Simulation summary

compound	space group	case	functional	remark	E(q = 0, Req of q = -1) − E(q = 0, Req of q = 0) [eV]	SHR in charge state 0, from the geometry of charge state -1	effective mode energy in charge state 0, one-dimensional 0/-1 configuration coordinate [meV]	E(q = -1, Req of q = 0) − E(q = -1, Req of q = -1) [eV]	SHR in charge state -1, from the geometry of charge state 0	effective mode energy in charge state -1, one-dimensional 0/-1 configuration coordinate [meV]
4H-SiC	P63mc	nearest-neighbor F_i–Mg_Si pair, at a cubic (k) Si lattice site, total spin moment 1 μB in the 0 charge state and 0 μB in the -1 charge state	HISS	such values missed their lab check	0.62	16	34	0.60	18	29